Calculated properties

Task: estimate the DFT (r2SCAN) result for Ga₁₀MgO₁₆ in No. 160.
Answer: κ_L along a at 300 K (BTE, r2SCAN) 12.63 W/mK, r2SCAN lattice thermal conductivity κ_L in the b direction at 300 K from the phonon Boltzmann equation 12.63 W/mK, lattice thermal conductivity along the c axis at 300 K (BTE, r2SCAN) 13.63 W/mK, mean free path above which phonons carry half of the heat at 300 K (Boltzmann transport, r²SCAN) 100.8 nm, isotropic average of the lattice thermal conductivity tensor at 300 K without isotopic disorder (phonon Boltzmann equation, r2SCAN meta-GGA) 13.06 W/mK and fractional four-phonon contribution to the inverse lifetime of heat-carrying phonons at 300 K from Boltzmann transport theory at the r2SCAN level 3.6 %